DFT results

Li2W2O7 in P-1, +1% biaxial strain in the (001) plane by optB88-vdW => strain energy 0.825 meV atom⁻¹, average in-plane stress (σxx + σyy)/2 (tensile > 0) 1.141 GPa
SnSi3 in Fmm2, +1% uniaxial strain along [001] by PBEsol => strain energy 0.621 meV atom⁻¹, uniaxial stress σ (positive in tension) 0.800 GPa
ordered Zr₀.₂₅Ti₀.₇₅O₂ in P4̄m2, #115, (110) biaxial strain, ε∥ = -3.6%, ε⊥ = 0 by rev-vdW-DF2 => strain energy 40.59 meV atom⁻¹, average in-plane stress (σxx + σyy)/2 (tensile > 0) -15.54 GPa
Ag1 Al1 in R3̄m, #166, (0001) biaxial strain, ε∥ = +2.4%, ε⊥ = 0 by PET-OMAD-S (machine-learned potential) => strain energy 13.90 meV atom⁻¹, average in-plane stress (σxx + σyy)/2 (tensile > 0) 4.963 GPa
α-Ti₃C₂Si, biaxially strained by +1.6% in the (0001) plane by CHGNet 0.3.0 (machine-learned potential) => strain energy 4.810 meV atom⁻¹, average in-plane stress (σxx + σyy)/2 (tensile > 0) 3.700 GPa
In2GaPSb2 in Imm2, +5.4% shear strain between [100] and [001] by LDA => strain energy 9.500 meV atom⁻¹, stress in shear 1.957 GPa
silver copper sulfide in P4/nmm, #129, biaxially strained by +1.2% in the (100) plane by PET-MAD-S 1.6 (machine-learned potential) => strain energy 1.521 meV atom⁻¹, average in-plane stress (σxx + σyy)/2 (tensile > 0) 1.246 GPa
Ba2 Bi2 O5 in P2₁/c, #14, biaxially strained by +1.2% in the (001) plane by CHGNet 0.3.0 (machine-learned potential) => strain energy 1.155 meV atom⁻¹, average in-plane stress (σxx + σyy)/2 (tensile > 0) 0.721 GPa
Cu3 In1 O2 in P2, #3, biaxially strained by +2.4% in the (001) plane by PET-MAD-S 1.6 (machine-learned potential) => strain energy 2.310 meV atom⁻¹, average in-plane stress (σxx + σyy)/2 (tensile > 0) 1.018 GPa
Cu1 Ga1 O8 W2 in P2, #3, uniaxial strain ∥ [001]: -1.2% by PBEsol => strain energy 1.069 meV atom⁻¹, uniaxial stress σ (positive in tension) -2.654 GPa
tetrataenite (FeNi), uniaxial strain ∥ [110]: -2% by PET-OMat-S (machine-learned potential) => strain energy 1.470 meV atom⁻¹, uniaxial stress σ (positive in tension) -2.066 GPa
ordered AsSeBr₀.₂₅Cl₀.₂₅I₀.₅, two-dimensional crystal, uniaxial strain εxx = +2.25%, x ∥ shortest lattice vector by PET-OMAD-S+D3(BJ) (machine-learned potential) => strain energy 2.217 meV atom⁻¹, σ2D (uniaxial, tensile positive) 1.052 N/m
Al1 In1 O4 Zn1 in Imma, #74, uniaxial strain ∥ [010]: -4.5% by PET-OMat-S (machine-learned potential) => strain energy 14.67 meV atom⁻¹, uniaxial stress σ (positive in tension) -9.187 GPa
ScInN2 in P3m1, +1.2% biaxial strain in the (0001) plane by PBE => strain energy 2.694 meV atom⁻¹, average in-plane stress (σxx + σyy)/2 (tensile > 0) 2.388 GPa
Ge2 Mg1 Sb4 Sn1 in Cm, #8, +3% [010] uniaxial strain, lateral dimensions fixed by PBE (remark: doubtful) => strain energy 6.145 meV atom⁻¹
tetragonal CsAuCl₃ perovskite, +2.4% [001] uniaxial strain, lateral dimensions fixed by PBEsol => strain energy 1.336 meV atom⁻¹, uniaxial stress σ (positive in tension) 0.714 GPa
Hf1 O3 Zn1 in R3c, #161, biaxially strained by +2% in the (112̄0) plane by SevenNet-l3i5 (machine-learned potential) => strain energy 7.103 meV atom⁻¹, average in-plane stress (σxx + σyy)/2 (tensile > 0) 4.590 GPa
gallium(III) nitride, biaxially strained by -0.5% in the (0001) plane by PBEsol+D3(BJ) => strain energy 0.699 meV atom⁻¹, average in-plane stress (σxx + σyy)/2 (tensile > 0) -2.021 GPa
As4 B1 Ga1 In2 in I4̄, #82, biaxially strained by -2% in the (100) plane by PET-OMat-S (machine-learned potential) => strain energy 6.200 meV atom⁻¹, average in-plane stress (σxx + σyy)/2 (tensile > 0) -2.179 GPa
ordered Hf₀.₅Zr₀.₅MoN₂ in P6̄m2, #187, (0001) biaxial strain, ε∥ = +2%, ε⊥ = 0 by PET-OMat-S (machine-learned potential) => strain energy 17.56 meV atom⁻¹, average in-plane stress (σxx + σyy)/2 (tensile > 0) 12.21 GPa
Hf1 S1 Si1 in P4/nmm, #129, biaxially strained by +2% in the (001) plane by PBE => strain energy 11.42 meV atom⁻¹, average in-plane stress (σxx + σyy)/2 (tensile > 0) 5.323 GPa
O10 Sb2 Ta1 V1 in Amm2, #38, biaxially strained by +2.25% in the (010) plane by PET-MAD-S 1.6 (machine-learned potential) => strain energy 11.79 meV atom⁻¹, average in-plane stress (σxx + σyy)/2 (tensile > 0) 5.112 GPa
willemite-II Si3N4 in I-43d, +3% biaxial strain in the (001) plane, other dimensions held by PET-OMAD-S+D3(BJ) (machine-learned potential) => strain energy 29.11 meV atom⁻¹, average in-plane stress (σxx + σyy)/2 (tensile > 0) 15.49 GPa
Ca1 S2 Se2 Sn3 in P4/mmm, #123, biaxially strained by -1% in the (001) plane by r2SCAN => strain energy 2.391 meV atom⁻¹, average in-plane stress (σxx + σyy)/2 (tensile > 0) -1.539 GPa